## Si, In at a substitutional site paired with a Fe interstitial, charge 0, spin 3/2, about C2v symmetry, nucleus: Si with 4 Si at 2.34 to 2.36 Å, 4.57 Å from the atom with the most spin, mean of 4 alike
PBEsol on HSE06 geometries results
remark: the isotropic part lacks core polarization
isotropic part of the ²⁹Si hyperfine tensor: -5.07 MHz
²⁹Si anisotropic HFCC A_aniso (A∥ = A_iso + 2A_aniso): -0.91 MHz